Crystal	Space group	Functional	Result
Y2RuAg	P4/mmm	r²SCAN	yttrium 4d density of states at the Fermi energy per eV per yttrium atom 0.53; ruthenium 4d density of states at the Fermi energy per eV per ruthenium atom 0.41; silver 4d density of states at the Fermi energy per eV per silver atom 0.061
La3Pt4	R-3	r²SCAN	nearest-neighbour Pt–Pt distance 2.91 Å; minimum La–Pt interatomic distance 2.93 Å
C₁₆H₁₆	P4̄n2	r2SCAN+rVV10	Pugh's ratio B/G 3.51; longitudinal sound velocity v_L 3.81 km s⁻¹; sound velocity v_T (shear mode) 1.73 km s⁻¹; Debye-averaged speed of sound 1.95 km s⁻¹; Debye temperature 288 K; κ_min 1.0 W/(m K)
Sr₂RhAuAl₄	Amm2	r²SCAN	real permittivity ε′ at 633 nm -5.2; imaginary part of the dielectric constant at a wavelength of 633 nm 10
SmGdO2Cl2	P4mm	r²SCAN	electron DOS mass m_de 35 m₀; effective density of states for electrons at T = 300 K 5.2e+21 cm^-3; CB1–CB2 separation within the CBM spin channel 0.00 eV; effective mass of holes 2.1 m₀; m*_DOS,h 8.4 m₀; VB effective density of states at 300 K 6.1e+20 cm^-3
La₂SnSb₄	P4̄m2	r2SCAN+rVV10	zz component of the La electric-field-gradient tensor in its principal axis system 6.02 ×10²¹ V/m²; electric field gradient asymmetry η at the lanthanum nucleus 0.05; La quadrupolar coupling constant C_Q (absolute value) 30.0 MHz; highest La NQR frequency 6.42 MHz; zz component of the Sn electric-field-gradient tensor in its principal axis system -0.59 ×10²¹ V/m²; electric field gradient asymmetry η at the tin nucleus 0.00
NaInThCl6	P-31c	r2SCAN+rVV10	energy separation between the two highest valence bands 0.34 eV
RbFe(SeO₄)₂	P321	r2SCAN+U	average volume per atom 16 Å^3/atom